DFT results

Q: What does HSE06 give for WSi (P4/nmm, #129) (+1% uniaxial deformation along [100])?
A: The atomic volume is 14.0 Å³ per atom.

Task: estimate the LDA result for Br (Fmmm, #69) (at 2 gigapascals).
Answer: calculated E_gap 0.00 eV

Task: estimate the HSE06 result for Bi2O2Se (I4/mmm, #139).
Answer: calculated minimum direct energy gap 2.142 eV

Task: estimate the PBEsol result for CuSe2 (P6_3/mmc, #194).
Answer: ρab (phonon-limited, 300 K) 44.36 uOhm cm, phonon resistivity ρph parallel to c at T = 300 K 24.01 uOhm cm, electron-phonon coupling constant λ 0.560 and electronic mean free path ℓ at 300 K 4.432 nm

Task: estimate the HSE06 result for elpasolite Cs2NaYF6 (Fm-3m).
Answer: calculated minimum direct energy gap 9.130 eV

Q: What does r2SCAN give for BaCu2Al3 (P6/mmm, #191)?
A: The resistivity ρ at 300 K is 17.3 uOhm cm.

Task: estimate the PBEsol result for ScHfAuZn (P4mm, #99).
Answer: ρ0 × λ (∥ c) 16.05 10⁻¹⁶ Ω m², Hill-averaged Poisson ratio 0.345, longitudinal wave speed cL in a polycrystal 3.902 km/s, isotropic aggregate VS 1.900 km/s and Debye temperature from elastic wave velocities 241.5 K

Q: What does WC give for NbVW (I4mm, #107) (in the VCrW lattice)?
A: The DOS within ~0.2 eV of EF is 0.782 states/eV per atom and the average Fermi velocity is 5.777 10⁵ m/s.

Q: What does LAK give for Sc2Se3 (Immm, #71) (+0.5% uniaxial deformation along [010])?
A: The atomic volume is 25.5 Å³ per atom.

Task: estimate the HSE06 result for TiVGe (I4/mmm, #139) (+1% uniaxial deformation along [100]).
Answer: atomic volume 14.8 Å³ per atom

Q: What does MACE-MPA-0 (machine-learned potential) give for Cu4Sb (I4/m)?
A: The lowest ω_opt(Γ) (< 0 if imaginary) is 97.84 cm⁻¹.

Q: What does PET-OMat-S (machine-learned potential) give for V6IrAl (Pm-3)?
A: The lowest ω_opt(Γ) (< 0 if imaginary) is 133.3 cm⁻¹.